crystal; case; functional; remark; result
Si2H6* dissociation to 2 SiH3* on Ru(10-15) pre-covered with 8.9 O atoms/nm²; slab cell with a surface area of 1.35 nm²; harmonic transition-state theory on optB88-vdW//rev-vdW-DF2; "the same calculation in rev-vdW-DF2 missed its lab check on clean surfaces' barriers; it may split as it lands; the layer rearranges into a higher form than its reference, and a lower one may exist; the search may have missed a lower arrangement of the layer"; "log10(kf/s⁻¹) at 200 °C 6.9; log10(kf/s⁻¹) at 300 °C 7.9; log10(kf/s⁻¹) at 400 °C 8.7"
the reaction Si2H6* → 2 SiH3* on Si/Ti-terminated Ti5Si3(0001); -; harmonic transition-state theory on r²SCAN+rVV10//rev-vdW-DF2; "the same calculation in rev-vdW-DF2 missed its lab check on barriers; run without spin, with rev-vdW-DF2's change with spin added; the program warned about an electronic state; it probably has a faster way to split; no saddle, as the path falls straight to the products"; "log10(kf/s⁻¹) at 200 °C 11.5; log10(kf/s⁻¹) at 300 °C 11.5; log10(kf/s⁻¹) at 400 °C 11.4; log₁₀(k_−1/s⁻¹), reverse step, per site with θ = 1 for each reacting adsorbate, T = 300 °C -3.3; log₁₀ of the surface reaction probability per collision from the gas phase at 300 °C 0.0"
reaction COOH* → CO2* + H* on Si-terminated ZrSi2(021) (axes c < a < b); -; harmonic transition-state theory on RPBE//rev-vdW-DF2; -; "log10(kf/s⁻¹) at 200 °C 4.5; log10(kf/s⁻¹) at 300 °C 5.9; log10(kf/s⁻¹) at 400 °C 6.8; log₁₀(k_−1/s⁻¹), reverse step, per site with θ = 1 for each reacting adsorbate, T = 300 °C 5.3"
surface reaction Zn(C2H5)2(ads) → Zn(C2H5)(ads) + C2H5(ads) on Rh(111) at an initial C2H5 coverage of 5.0 nm⁻²; slab cell with a surface area of 1.01 nm²; harmonic transition-state theory on optB88-vdW//rev-vdW-DF2; "the same calculation in rev-vdW-DF2 missed its lab check on clean surfaces' barriers; an adsorbed state may be short-lived; only a state on top of the layer, and a chemisorbed one may have been missed; the saddle has no imaginary mode on a rigid slab; getting through the layer probably has a higher barrier; the saddle is mainly another motion than the bond's breaking; may be too fast, as any rise to the separated fragments isn't counted"; "log10(kf/s⁻¹) at 200 °C 8.0; log10(kf/s⁻¹) at 300 °C 8.5; log10(kf/s⁻¹) at 400 °C 8.9"
step in which adsorbed cyclo[CH(SiH2)CHCHCHCH] gives up H to the Si/Ti-terminated TiSi2(131) surface of the C54 phase (axes a < b < c), leaving cyclo[CH(SiH)CHCHCHCH]*; -; harmonic transition-state theory on RPBE//rev-vdW-DF2; an adsorbate has partly split; "log10(kf/s⁻¹) at 200 °C 8.6; log10(kf/s⁻¹) at 300 °C 9.4; log10(kf/s⁻¹) at 400 °C 10.0"
the reaction CH3NCH* → CH2NCH* + H* on Al/Cu-terminated η2-CuAl(001) (axes b < c < a); -; harmonic transition-state theory on r²SCAN+rVV10//rev-vdW-DF2; "the same calculation in rev-vdW-DF2 missed its lab check on barriers; the barrier may be too low, as DFT didn't follow the whole path"; "log10(kf/s⁻¹) at 200 °C 0.8; log10(kf/s⁻¹) at 300 °C 2.8; log10(kf/s⁻¹) at 400 °C 4.2; log₁₀(k_−1/s⁻¹), reverse step, per site with θ = 1 for each reacting adsorbate, T = 300 °C 7.0"
Al(N(CH3)2)2* + CuI* → Al(N(CH3)2)2I* + Cu* on the Al/Cu-terminated (101) surface of θ-CuAl2; -; harmonic transition-state theory on r²SCAN+rVV10//rev-vdW-DF2; "the same calculation in rev-vdW-DF2 missed its lab check on barriers; the surface itself rearranges"; "log10(kf/s⁻¹) at 200 °C, per site at unit coverages 8.4; log10(kf/s⁻¹) at 300 °C, per site at unit coverages 9.1; log10(kf/s⁻¹) at 400 °C, per site at unit coverages 9.5; log₁₀(k_−1/s⁻¹), reverse step, per site with θ = 1 for each reacting adsorbate, T = 300 °C 7.7"
hfac* + H2O2* → Hhfac* + OOH* on Cu(111); Hhfac: hexafluoroacetylacetone (enol), hfac: hexafluoroacetylacetonate; harmonic transition-state theory on optB88-vdW//rev-vdW-DF2; "the same calculation in rev-vdW-DF2 missed its lab check on barriers; a lower minimum lies just before the saddle"; "log10(kf/s⁻¹) at 200 °C, per site at unit coverages 11.5; log10(kf/s⁻¹) at 300 °C, per site at unit coverages 11.3; log10(kf/s⁻¹) at 400 °C, per site at unit coverages 11.2"
CH3I(ads) → CH3(ads) + I(ads) on the Pt(111) surface; -; harmonic transition-state theory on RPBE//rev-vdW-DF2; -; "log10(kf/s⁻¹) at 200 °C 4.2; log10(kf/s⁻¹) at 300 °C 5.7; log10(kf/s⁻¹) at 400 °C 6.8; log₁₀(k_−1/s⁻¹), reverse step, per site with θ = 1 for each reacting adsorbate, T = 300 °C -3.0; log₁₀ of the surface reaction probability per collision from the gas phase at 300 °C -7.8"
reaction Al(C2H5)(CH3O)* → Al(CH3O)* + C2H5* on Al-terminated D0₂₃-ZrAl3(110); -; harmonic transition-state theory on r²SCAN+rVV10//rev-vdW-DF2; the same calculation in rev-vdW-DF2 missed its lab check on barriers; "log10(kf/s⁻¹) at 200 °C 2.8; log10(kf/s⁻¹) at 300 °C 4.4; log10(kf/s⁻¹) at 400 °C 5.5; log₁₀(k_−1/s⁻¹), reverse step, per site with θ = 1 for each reacting adsorbate, T = 300 °C 11.0"
elementary step Ir(CO)* → CO* + Ir* on an Al/Ir-terminated IrAl(110) slab carrying 6.8 preadsorbed Al(CH3) per nm²; slab cell with a surface area of 1.02 nm²; harmonic transition-state theory on r²SCAN+rVV10//rev-vdW-DF2; "the same calculation in rev-vdW-DF2 missed its lab check on clean surfaces' barriers; the barrier may be too high, as the path starts above the reactants' lowest state"; "log10(kf/s⁻¹) at 200 °C -20.2; log10(kf/s⁻¹) at 300 °C -14.5; log10(kf/s⁻¹) at 400 °C -10.5"
the reaction CH3C(CH)C(CH)CH3* → CH3C(C)C(CH)CH3* + H* on Al/Ru-terminated RuAl(110); -; harmonic transition-state theory on r²SCAN+rVV10//rev-vdW-DF2; "the same calculation in rev-vdW-DF2 missed its lab check on barriers; the slab's lower magnetic state isn't used"; "log10(kf/s⁻¹) at 200 °C 12.6; log10(kf/s⁻¹) at 300 °C 12.7; log10(kf/s⁻¹) at 400 °C 12.8; log₁₀(k_−1/s⁻¹), reverse step, per site with θ = 1 for each reacting adsorbate, T = 300 °C 7.6"
IrF6* + B* → IrF5* + BF* on Ir(111) (21.3 B/nm² precoverage); slab cell with a surface area of 1.03 nm²; harmonic transition-state theory on optB88-vdW//rev-vdW-DF2; "the same calculation in rev-vdW-DF2 missed its lab check on clean surfaces' barriers; the surface itself rearranges; an adsorbed state may be short-lived; the search may have missed a lower arrangement of the layer; the barrier may be too low, as DFT didn't follow the whole path; only an estimate, as no saddle converged; may be too fast, as any rise to the separated fragments isn't counted"; "log10(kf/s⁻¹) at 200 °C, per site at unit coverages 2.0; log10(kf/s⁻¹) at 300 °C, per site at unit coverages 3.8; log10(kf/s⁻¹) at 400 °C, per site at unit coverages 5.0"
surface dissociation step CH3C* + * → CH2C* + H* on Hf/N-terminated HfN(100); -; harmonic transition-state theory on optB88-vdW//rev-vdW-DF2; the same calculation in rev-vdW-DF2 missed its lab check on barriers; "log10(kf/s⁻¹) at 200 °C 6.5; log10(kf/s⁻¹) at 300 °C 7.6; log10(kf/s⁻¹) at 400 °C 8.3; log₁₀(k_−1/s⁻¹), reverse step, per site with θ = 1 for each reacting adsorbate, T = 300 °C 3.4"
the reaction AlH(N(CH3)2)* → Al(N(CH3)2)* + H* on Al-terminated Ni2Al3(10-11); -; harmonic transition-state theory on RPBE//rev-vdW-DF2; an earlier saddle may be higher; "log10(kf/s⁻¹) at 200 °C 7.4; log10(kf/s⁻¹) at 300 °C 8.4; log10(kf/s⁻¹) at 400 °C 9.1; log₁₀(k_−1/s⁻¹), reverse step, per site with θ = 1 for each reacting adsorbate, T = 300 °C 9.2"
reaction Ta(N(CH3)2)5(NH2)* + H* → Ta(N(CH3)2)4(NH2)* + HN(CH3)2* on N-terminated ε-TaN(10-11); -; harmonic transition-state theory on optB88-vdW//rev-vdW-DF2; "the same calculation in rev-vdW-DF2 missed its lab check on barriers; only an estimate, as no saddle converged"; "log10(kf/s⁻¹) at 200 °C, per site at unit coverages 9.8; log10(kf/s⁻¹) at 300 °C, per site at unit coverages 10.6; log10(kf/s⁻¹) at 400 °C, per site at unit coverages 11.2; log₁₀(k_−1/s⁻¹), reverse step, per site with θ = 1 for each reacting adsorbate, T = 300 °C -5.1"
the reaction Co(EtCp)2* → Co(cyclo[C(CHCH3)CHCHCHCH])(EtCp)* + H* on Co/Si-terminated CoSi2(110); -; harmonic transition-state theory on r²SCAN+rVV10//rev-vdW-DF2; the same calculation in rev-vdW-DF2 missed its lab check on barriers; "log10(kf/s⁻¹) at 200 °C 3.9; log10(kf/s⁻¹) at 300 °C 5.4; log10(kf/s⁻¹) at 400 °C 6.4; log₁₀(k_−1/s⁻¹), reverse step, per site with θ = 1 for each reacting adsorbate, T = 300 °C 4.9; log₁₀ of the surface reaction probability per collision from the gas phase at 300 °C -0.1"
breakdown of SiH(CH3)3* into SiH(CH3)2* and CH3* on an Mo(110) surface carrying a preadsorbed O layer of 10.7 atoms per nm²; slab cell with a surface area of 1.12 nm²; harmonic transition-state theory on rev-vdW-DF2; "this method missed its lab check on clean surfaces' barriers; the layer has a lower arrangement that the search missed; a lower path, on which other bonds change too, may exist; may be too fast, as any rise to the separated fragments isn't counted; further bonds break past the saddle"; "log10(kf/s⁻¹) at 200 °C -6.9; log10(kf/s⁻¹) at 300 °C -3.6; log10(kf/s⁻¹) at 400 °C -1.4; decadic logarithm of the reactive sticking coefficient at 300 °C in the absence of blocking by the layer -10.1"
the reaction Al(C2H5)3I* → Al(C2H5)2I* + C2H5* on Al/Sc-terminated Al3Sc(111); -; harmonic transition-state theory on r²SCAN+rVV10//rev-vdW-DF2; "the same calculation in rev-vdW-DF2 missed its lab check on barriers; the barrier may be far too high, as the top wasn't joined to the reactant; no saddle, as the path falls straight to the products"; "log10(kf/s⁻¹) at 200 °C 6.8; log10(kf/s⁻¹) at 300 °C 7.6; log10(kf/s⁻¹) at 400 °C 8.1"
formation of Al(CH3)2* and Cl* from Al(CH3)2Cl* on the Al/Ni-terminated NiAl(110) slab with CH3 preadsorbed at a surface density of 7.5 nm⁻²; slab cell with a surface area of 0.94 nm²; harmonic transition-state theory on r²SCAN+rVV10//rev-vdW-DF2; "the same calculation in rev-vdW-DF2 missed its lab check on clean surfaces' barriers; an adsorbed state may be short-lived; the layer has a lower arrangement that the search missed; the barrier may be far too high, as the path may not begin at the reactant's lowest pose; the layer rearranges into a higher form than its reference, and a lower one may exist"; "log10(kf/s⁻¹) at 200 °C 1.3; log10(kf/s⁻¹) at 300 °C 2.8; log10(kf/s⁻¹) at 400 °C 3.9"
dissociation of adsorbed H2 into 2 adsorbed H on Si-terminated TaSi2(10-12) precovered with Si at 11.8 atoms/nm²; slab cell with a surface area of 1.53 nm²; harmonic transition-state theory on RPBE//rev-vdW-DF2; -; "log10(kf/s⁻¹) at 200 °C 3.7; log10(kf/s⁻¹) at 300 °C 4.8; log10(kf/s⁻¹) at 400 °C 5.5; log₁₀(k_−1/s⁻¹), reverse step, per site with θ = 1 for each reacting adsorbate, T = 300 °C -1.4; log₁₀ of the surface reaction probability per collision from the gas phase at 300 °C -8.0"
dissociation of adsorbed Al(CH3)3 into adsorbed Al(CH3)2 and CH3 on the Al/Co-terminated CoAl(110) surface bearing 3.3 CH2CHCH2 per nm²; slab cell with a surface area of 0.91 nm²; harmonic transition-state theory on r²SCAN+rVV10//rev-vdW-DF2; "the same calculation in rev-vdW-DF2 missed its lab check on clean surfaces' barriers; only an estimate, as no saddle converged; the slab's lower magnetic state isn't used; DFT didn't follow the whole path"; "log10(kf/s⁻¹) at 200 °C 6.2; log10(kf/s⁻¹) at 300 °C 7.2; log10(kf/s⁻¹) at 400 °C 8.0; log₁₀(k_−1/s⁻¹), reverse step, per site with θ = 1 for each reacting adsorbate, T = 300 °C -3.2; decadic logarithm of the reactive sticking coefficient at 300 °C in the absence of blocking by the layer -2.4"
surface reaction SiCl2I2(a) → SiClI2(a) + Cl(a) on the Si termination of HfSi(210) (unit cell axes b < c < a); -; harmonic transition-state theory on optB88-vdW//rev-vdW-DF2; "the same calculation in rev-vdW-DF2 missed its lab check on barriers; a pose with a barely broken bond is lower; it probably has a faster way to split"; "log10(kf/s⁻¹) at 200 °C 11.5; log10(kf/s⁻¹) at 300 °C 11.8; log10(kf/s⁻¹) at 400 °C 12.0"
bond scission in MoOBr3* yielding MoBr3* + O* on hexagonal MoSi2(10-11) terminated by Si atoms; -; harmonic transition-state theory on optB88-vdW//rev-vdW-DF2; "the same calculation in rev-vdW-DF2 missed its lab check on barriers; the surface itself rearranges; further bonds break past the saddle"; "log10(kf/s⁻¹) at 200 °C 3.7; log10(kf/s⁻¹) at 300 °C 5.3; log10(kf/s⁻¹) at 400 °C 6.4; log₁₀(k_−1/s⁻¹), reverse step, per site with θ = 1 for each reacting adsorbate, T = 300 °C 4.7"